First-principles data

HSE gives a neutral Nb vacancy (site 3 of 3) in Nb10Ge7 (space group P-31m) (34-atom cell, Nb-rich) (remark: doubtful: it includes the strain energy of another functional's geometry) a ΔE_f of 1.87 eV. rVV10 gives a neutral Ge vacancy (8-fold site) in SrMg4Ge3 (space group P4/mmm) (32-atom cell, from the pure elements) (remark: doubtful: it includes the strain energy of another functional's geometry) a ΔE_f of 1.86 eV. r²SCAN predicts that the (001) surface of Cr2TeO6 (space group P42/mnm) (4.6 Å film) has an ionisation energy of 4.67 eV. evGW@r²SCAN predicts that ScSbS3 (space group C2/m) has a computed band-gap energy of 1.42 eV. DFT-LDA gives a 2D slab of rhombohedral Ge6SnTe8 (space group R-3) (layer number N = 1) a CBM depth below vacuum of 5.17 eV. r²SCAN+rVV10 predicts that the neutral tantalum self-interstitial in trigonal Mo2Ta2Se5Te3 (space group P3m1) (pure-element reservoirs, 36-atom supercell) (remark: doubtful: the cells may differ in a second way, such as a distortion that only some of them made, so their differences needn't come from the stated change) has a ΔE_f of 1.70 eV. GGA-PBEsol gives the (010) surface of TlNi3O6 (space group C2/m) (12.7 Å film) a work function φ of 5.47 eV. PET-MAD-S 1.6 (machine-learned potential) predicts that monoclinic Ba2GeP2 (space group P21/c) has a ΔE_f of -1.05 eV per atom. GGA-PBEsol predicts that neutral neon at an interstitial site in monoclinic intermetallic AgAl (space group P21/m) (32-atom supercell, Ag-rich conditions) has a ΔE_f of 4.21 eV. HSE gives orthorhombic intermetallic Sr2Au4Ga3Al (space group C222) a DOS within ~0.4 eV of E_F of 0.372 states/eV per atom. DD-r²SCANH predicts that a substitutional silver impurity at the zinc site in monoclinic ZnC2O4 (space group P21/c) (sublattice concentration 1/4) has a computed E_LUMO − E_HOMO of 3.807 eV, a total spin magnetic moment of the cell of 1 μB and a largest local magnetic moment (spin contribution) of 0.630 μB. GGA-PBEsol gives a substitutional bromine impurity at the sulfur site (site 3 of 3) in rhombohedral ZnCd5S5Se (space group R3) (sublattice concentration 1/10) a computed largest E_g near the Fermi energy of 0.844 eV and a computed E_LUMO − E_HOMO of 0.000 eV. r²SCAN gives Fe substituting for V in B2 VRu (space group Pm-3m) (25% Fe) a DOS within ~0.4 eV of E_F of 0.936 states/eV per atom, a spin polarization around the Fermi energy of 20.82 %, a total spin magnetic moment of the cell of 5.75 μB and a largest local magnetic moment (spin contribution) of 3.395 μB. GGA-PBEsol gives a substitutional gold impurity at the zinc site (12-fold site) in monoclinic intermetallic AgCu4Zn8 (space group C2/m) (sublattice concentration 1/16) a DOS within ~0.4 eV of E_F of 0.237 states/eV per atom. GGA-PBEsol gives the (0001) face of hexagonal intermetallic CrPd3Cu3 (space group P63/m) (4.4 Å thick film) (remark: not the ground state) a work function φ of 5.02 eV. GGA-PBEsol predicts that a substitutional gold impurity at the iridium site in monoclinic intermetallic Y4RuIr (space group C2/c) (sublattice concentration 1/4) has a DOS within ~0.4 eV of E_F of 0.885 states/eV per atom.